First-principles data

We ran r2SCAN on HSE06 geometries on Hf-site Mg next to O-site F in monoclinic HfO2 (charge 0, spin 1/2, on the O site with 3 Hf at a mean 2.08 Å, about C1 symmetry, nucleus: Hf with 7 O at 2.03 to 2.22 Å, 2.17 Å from the atom with the most spin) (remark: this charge is never the stable one; the isotropic part lacks core polarization) and found that its isotropic ¹⁷⁷Hf hyperfine coupling a is -19.1 MHz and its axial ¹⁷⁷Hf hyperfine coupling b (A∥ = a + 2b) is -0.74 MHz.
When H at an interstitial site next to an As vacancy in cubic GaAs (charge 0, Cs symmetry, local vibrational mode: the highest of 3, mainly a stretch of Ga-H) is calculated with r²SCAN (remark: the cell may be too small), the isotope shift of the harmonic wavenumber (D in place of the defect's H) is -518.2 cm-1 and the harmonic H/D wavenumber ratio (D in place of the defect's H) is 1.405.
We ran r²SCAN on S diffusion along the coincidence-site-lattice interface between Cu(111) and Ru(0001) (CSL-type match of 13:12 surface cells, in-plane rotation 16.1°, Ru strain -2.7% and -2.7%) (remark: this method missed its lab check; an idealized interface) and found that its migration barrier of the pair of substitutional S and a vacancy on Cu sites (along [-101]) is 1.24 eV, its migration barrier of the pair of substitutional S and a vacancy on Cu sites (along [1-21]) is 1.24 eV, its migration barrier of the S interstitial or interstitialcy (along [-101]) is 1.18 eV and its migration barrier of the S interstitial or interstitialcy (along [1-21]) is 1.18 eV.
When gaseous GaCl2(NMe3) (name: dichloro(trimethylamine)gallium) is calculated with binary-encounter-Bethe (BEB) theory on G0W0 levels//ωB97X-D3(BJ) (remark: not checked against measurements), the electron energy at the peak of the ionization cross section is 72 eV.
We ran transition-state theory with Eckart tunneling on ωB97M-V//ωB97X-D3(BJ) on the vapor-phase conversion of VCl4 to V(N(CH3)2)Cl3 by protonolysis with HN(CH3)2 (byproduct HCl) (remark: this method missed its lab check on rates) and found that its log10 of the reaction probability per collision (100 °C, high-pressure limit) is -8.2, its log10 of the reaction probability per collision (200 °C, high-pressure limit) is -7.5, its log10 of the reaction probability per collision (300 °C, high-pressure limit) is -7.0 and its log10 of the reaction probability per collision (400 °C, high-pressure limit) is -6.6.
When an ordered monolayer of the carboxylic acid C7HF5O2 (R-COOH → RCOO* + ½ H2, R = pentafluorophenyl) on bare Ag(111) surface (3.47 molecules/nm², 2 per cell) is calculated with optB88-vdW on rev-vdW-DF2 geometries (remark: this kind of calculation missed its lab check; such changes were mostly too negative; noisy by about 0.05 eV), the change in work function on coating is 1.16 eV.
When the aqueous conversion of [Al(C2H4NO2)(H2O)4]²⁺ (octahedral, singlet, ligand bound by 1 amine N and 1 carboxyl O) to [Al(C2H5NO2)(OH)(H2O)4]²⁺ (octahedral, singlet, ligand bound by 1 carboxyl O, protonated at amine N) (balanced by liquid water; ligand, in any protonation state: glycinate) is calculated with ωB97M-V/SMD//B3LYP-D4 with no outer waters (remark: not checked against measurements), the standard Gibbs energy change at 25 °C is 2.6 kJ/mol.
We ran r²SCAN on Ti on Cd's site in zinc-blende CdTe (F-43m) (net spin 1 μB at charge +1 and 2 μB at charge 0) (remark: from an extrapolated curve; such barriers missed their lab check, and real ones can be far lower) and found that its classical capture barrier from the configuration-coordinate curves (hole capture at charge 0) is 0.28 eV.
When the cleavage of the Si–O bond by H3PO4 in water for the Si(OH)2F-OSi(OH)3 cluster model of SiO2 (no explicit water beyond the model, etchant concentration 1 mol·L⁻¹, associative mechanism) is calculated with ωB97M-V/C-PCM//B3LYP-D4 (remark: this method missed its lab check), the Gibbs energy barrier at 25 °C (largest rise from the reactants or any minimum reached first) is 60.1 kJ/mol and the log10 of the Eyring rate per bond in s⁻¹ (25 °C, 1 mol/L of etchant) is 2.3.
When an ordered monolayer of the phosphonic acid C6H7O3P (R-PO(OH)2 → RPO3H* + ½ H2, R = phenyl) on pristine (100) face of ZrN (4.77 molecules/nm², 2 per cell) is calculated with rev-vdW-DF2 (remark: this kind of calculation missed its lab check; such changes were mostly too negative), the change in work function on coating is -0.02 eV.
We ran r²SCAN on the recoil ejection of AlF2 from the surface of rearranged form of amorphous Al2O3 with F (kick along the outward normal to the group AlF2 as a whole with ligands that it shared with its neighbours, which has 4 Al-O and 2 F-Al bonds to the surface and whose Al lies 2.99 Å below the highest atom, 1.11 nm² cell at 0 K) (remark: not checked against measurements; a learned potential made the glass) and found that its frozen-atom removal energy (to take neutral AlF2 far away with every atom frozen) is 13.09 eV.
When ZrO2:V,N (antipolar Pbca, V = 3.12% of cations, N = 1.56% of anions) (unstressed, disorder represented by a single Zr31VO63N quasirandom cell) is calculated with r2SCAN+rVV10, the effective coordination number of N is 1.0 and the mean bond length of N is 1.632 Å.